DFT results

compound & space group & system & theory & remark & result \\
\hline
monoclinic BaIn$_{4}$Bi$_{2}$ & C2/m & - & WC & - & average DOS within approximately ±0.2 eV of the Fermi level 0.491 states/eV per atom \\
triclinic ZnIn$_{2}$S$_{2}$Se$_{2}$ & P1 & at a pressure of 6 GPa & r²SCAN & without LO-TO splitting & highest Γ-point phonon frequency 344 cm⁻¹ \\
Z-phase TaCrN & - & - & r²SCAN & - & cell length a 2.993 Å; lattice parameter c 7.383 Å; mass per unit volume 12.40 g/cm3; mean nearest-neighbor separation 2.100 Å; average nearest-neighbor distance for chromium atoms 2.077 Å \\
MgRuNi2C & P4/mmm & - & SCAN & doubtful: it includes the strain energy of another functional's geometry & ΔE$_{f}$ -0.1 eV per atom \\